[r²SCAN] tetragonal Ti₂InGe [No. 123]: reflectivity R(λ = 589 nm) = 59.90 %, refractive index at 589 nm = 2.802, k (589 nm) = 3.673, refractive index at 193 nm = 1.199, k (193 nm) = 2.800